Computed values

Q: What does r2SCAN meta-GGA give for a (010)-oriented Zr2Ti3Si4 surface (space group P21/c) (slab thickness = 10.2 Å)?
A: The average nearest-neighbor distance is 2.546 Å, the slab thickness d between the centres of the outermost atoms is 9.069 Å and the closest atom–atom distance is 2.402 Å.

Q: What does DFT (PBEsol) give for the (001) surface of NdSF (space group P4/nmm) (20.4 Å film)?
A: The average nearest-neighbor distance is 2.616 Å, the slab thickness d between the centres of the outermost atoms is 18.53 Å and the closest atom–atom distance is 2.493 Å.